First-principles data

the magnesium indium gallium selenide MgInGaSe$_{4}$ in I$\bar{4}$, tetragonal was studied in r2SCAN, where its r2SCAN gap without the coupling equals 2.26 eV.

Within r2SCAN, BrClSr$_{2}$Te in C2/m, monoclinic is found to have a r2SCAN gap without the coupling of 3.29 eV.

Within r2SCAN, C16H8O10Sc2 in I4122 is found to have a r2SCAN gap without the coupling of 3.32 eV.

N$_{2}$NiS$_{2}$ in C2/m, monoclinic was studied in r2SCAN, where its r2SCAN gap without the coupling equals 0.66 eV.